First-principles data

| crystal | system | theory | remark | infrared intensity lost (per cell, as that of one line of the same height) [km/mol] |
|---|---|---|---|---|
| Si(110) surface with all other sites capped by H | loss peak (mostly the Si-H stretch of SiH bonded to three Si) in the infrared difference spectrum (after less before, reacting groups only, field normal to the surface, 20 cm-1 line width) of the step SiH3* → SiH* + H2(g) (at two bonded surface atoms (Ge-SiH3 and Ge-H)), 1.3 nm² supercell | r²SCAN+rVV10 | not checked against measurements; this method's intensities are noisy on Si and Ge, and weak ones by twofold or more; the product may have lower forms | 9.4 |
| amorphous SiO2 with 4.1 OH per nm² | loss peak (mostly the bend of OH bonded to Hf and Si) in the infrared difference spectrum (after less before, reacting groups only, field normal to the surface, 20 cm-1 line width) of the step O-H* + O-HfCl3* → (O)2HfCl2* + HCl (earlier: HfCl4 binds at O-H and loses Cl as HCl), 1.5 nm² cell | r²SCAN+rVV10 | not checked against measurements; one small patch, and a learned potential made the glass; the product may have lower forms | 88 |
| (0001)-oriented β-Si3N4 with 6.0 NH2 and 6.0 NH surface species per nm² | loss peak (mostly the twist of NH2 bonded to two Si) in the infrared difference spectrum (after less before, reacting groups only, field normal to the surface, 20 cm-1 line width) of the step N-MoF5* + NH3 → N-MoF4(NH2)* + HF (earlier: MoF6 binds at N-H and loses F as HF; one surface proton had also moved), 1.5 nm² supercell | r²SCAN+rVV10 | not checked against measurements; the product may have lower forms | 45 |
| H/diamond(111) (one H on each outermost C) | loss peak (mostly the C-H stretch of CH bonded to three C) in the infrared difference spectrum (after less before, reacting groups only, field normal to the surface, 20 cm-1 line width) of the step C-H* + SiMe3(NMe2) → C-SiMe3* + HNMe2, 0.9 nm² supercell | r²SCAN+rVV10 | not checked against measurements; the product may have lower forms | 60 |
| Ge(110) surface with all other sites capped by H | loss peak (mostly the Ge-H stretch of GeH bonded to three Ge) in the infrared difference spectrum (after less before, reacting groups only, field normal to the surface, 20 cm-1 line width) of the step SiH4(g) → SiH3* + H* (at two bonded surface atoms (bare Ge and bare Ge)), 1.4 nm² supercell | r²SCAN+rVV10 | not checked against measurements; this method's intensities are noisy on Si and Ge, and weak ones by twofold or more; the product may have lower forms | 11 |